[r²SCAN] PdLaSi3 [P2/m]: reflectivity for light of wavelength 450 nm = 48 %, reflectivity for light of wavelength 550 nm = 50 %, reflectivity for light of wavelength 633 nm = 49 %, reflectivity for light of wavelength 650 nm = 50 %